First-principles data

r2SCAN run on LaLuCu2O5 [Cm], +3.6% uniaxial strain along [010], other dimensions held finished: density of states within about 0.2 eV of the Fermi level = 0.281 states/eV per atom, energy relative to the unstrained cell = 12.24 meV/atom, uniaxial stress, positive in tension = 8.410 GPa
EAM (force field) run on Co4NiAg3 [R-3m] finished: shear modulus (Hill average) = 48.96 GPa, Young's modulus (Hill average) = 132.6 GPa, elastic constant C11 = 232.8 GPa, elastic constant C12 = 117.9 GPa, elastic constant C13 = 103.9 GPa, elastic constant C33 = 249.2 GPa
LDA (VWN) run on Fe5Ta3 [Cmmm] finished: net magnetic moment = 0.37 μB per atom
r2SCAN run on CuIr4NiW2 [P4/nmm], biaxial ε∥ = -1.5%, (001) plane finished: theoretical band gap = 0.00 eV
PBEsol run on CoPtRu6Si8 [Pm] finished: net magnetic moment = 0.03 μB per atom
r2SCAN+D3(BJ) run on C13H17I2N5O2Pt [P-1] finished: formation energy = -0.20 eV per atom
evGW@r2SCAN run on RbLiSnF6 [P312] finished: theoretical band gap = 11.62 eV
TASK run on C2FeY [Cc] finished: density of states within about 0.2 eV of the Fermi level = 0.443 states/eV per atom